V2MoO7 [P-1, No. 2]; HSE06+D3; energy of formation: -2.2 eV per atom
BeAlVSiO6 [Pna2_1, No. 33]; r2SCAN+U; energy of formation: -3.0 eV per atom